cubic Rh3Pt in Pm-3m, gold substitutional on rhodium, 1/24 substitution by MACE-MPA-0 (machine-learned potential) → ΔE_sub 0.7 eV
TaCuAl6 in P4/mmm, Zn substituting for Cu, 1 in 4 by HSE06 → ΔE_sub 0.4 eV
tetragonal Mg5IrPd4 in P4/mmm, copper substitutional on iridium, 1/4 substitution by PBEsol → ΔE_sub 0.1 eV
tetragonal TaPd in P4/nmm, lutetium substitutional on palladium, 1/16 substitution by optB88-vdW (remark: doubtful: it includes the strain energy of another functional's geometry) → ΔE_sub 1.7 eV
hexagonal Mo3VS6Se2 in P-6m2, antimony substitutional on sulfur (site 2 of 3), 1/18 substitution by optPBE-vdW (remark: doubtful: it includes the strain energy of another functional's geometry) → ΔE_sub 2.4 eV
rhombohedral Y3Zr3TaN8 in R-3m, hafnium substitutional on zirconium, 1/12 substitution by PBEsol (remark: doubtful: two programs disagree under PBEsol) → ΔE_sub -0.1 eV
tetragonal Yb2InGe2 in P4/mbm, silver substitutional on indium, 1/6 substitution by PBEsol → ΔE_sub 0.3 eV
triclinic Ga7N2P2As3 in P1, oxygen substitutional on nitrogen (site 2 of 2), 1/4 substitution by LDA (remark: doubtful: it includes the strain energy of another functional's geometry) → ΔE_sub -1.9 eV
tetragonal TaNb2Rh3 in P4/mmm, hafnium substitutional on tantalum, 1/4 substitution by OFR2 (remark: doubtful: it includes the strain energy of another functional's geometry) → ΔE_sub -0.3 eV
trigonal Hf3ZrN2 in P-3m1, molybdenum substitutional on zirconium, 1/6 substitution by HSE06 → ΔE_sub 1.6 eV
tetragonal CuHf2Bi3 in P-4m2, antimony substitutional on bismuth (8-fold site), 1/12 substitution by r2SCAN+D3(BJ)+SOC → ΔE_sub -0.8 eV
monoclinic Co5Ni3Si4 in Pm, antimony substitutional on silicon (site 4 of 4), 1/8 substitution by r2SCAN → ΔE_sub 2.3 eV
monoclinic K2TeSe3 in P2_1/c, arsenic substitutional on selenium (site 3 of 3), 1/12 substitution by rVV10 (remark: doubtful: it includes the strain energy of another functional's geometry) → ΔE_sub 0.6 eV
monoclinic PbCd3Se2Te2 in Cm, antimony substitutional on tellurium (next to 4 Cd), 1/8 substitution by LDA (remark: doubtful: it includes the strain energy of another functional's geometry) → ΔE_sub 1.2 eV
KC in I41/acd, B substituting for C, 1 in 16 by WC (remark: doubtful: it includes the strain energy of another functional's geometry) → ΔE_sub 2.1 eV
PbFCl-type europium(III) oxychloride, fluorine substitutional on oxygen, 1/8 substitution by r2SCAN → ΔE_sub -2.6 eV